First-principles data

Q: What does DFT-PBEsol give for Mn_4 adsorbed on pristine β-Mo$_2$N(001) (most favorable stacked or standing-up configuration) (remark: its magnetic state differs between methods)?
A: The smallest Mn-Mn separation within the cluster is 2.21 angstrom, the d$_{min}$ to surface N is 1.90 angstrom, the total Bader charge of the cluster is 0.53 e, the μ$_{spin}$(cluster), Hirshfeld is 4.6 μB and the cluster/support interaction energy with the isolated cluster kept at its adsorbed geometry (positive for attraction) is 8.50 eV.

Task: estimate the r2SCAN+rVV10 result for Mn_3 cluster adsorbed on Ir(111) (energetically best arrangement flat on the substrate).
Answer: smallest Mn-Mn separation within the cluster 2.84 angstrom, d$_{min}$ to surface Ir 2.52 angstrom, total Bader charge of the cluster 1.94 e, μ$_{spin}$(cluster), Hirshfeld 4.5 μB and cluster/support interaction energy with the isolated cluster kept at its adsorbed geometry (positive for attraction) 9.99 eV

Task: estimate the r2SCAN+rVV10 result for a 4-atom Mn cluster on the bare MgO(100) surface (energetically best arrangement flat on the substrate).
Answer: smallest Mn-Mn separation within the cluster 2.60 angstrom, d$_{min}$ to surface O 2.12 angstrom, total Bader charge of the cluster -0.06 e, μ$_{spin}$(cluster), Hirshfeld 0.0 μB and cluster/support interaction energy with the isolated cluster kept at its adsorbed geometry (positive for attraction) 3.64 eV